{"compound": "ordered Zr0.5Ti0.5Si", "space_group": "Pmn2_1", "method": "PET-MAD-S 1.6 (machine-learned potential)", "G_H [GPa]": 90.72, "VRH-averaged elastic modulus E [GPa]": 221.4}
{"compound": "PtSn4", "space_group": "Ccce", "system": "(001) face, 9.6 Å thick", "method": "DFT (LDA)", "D(E) averaged from about 0.2 eV below to about 0.2 eV above E_F [states/eV per atom]": 0.593}